- methylated amorphous SiO2 (a model of SiOCH), with 2.8 Si-CH3 and 1.4 OH per nm², reaction OH* + EtOH → OEt* + H2O (EtOH = ethanol), 1.45 nm² cell: ωB97M-V//r2SCAN+rVV10 (remark: r2SCAN+rVV10 missed its lab check on barriers; one patch of a glass that a learned potential made; the slab may have a lower form) activation barrier (from the adsorbed state) 1.32 eV, transition-state energy (relative to the separated reactants) 0.55 eV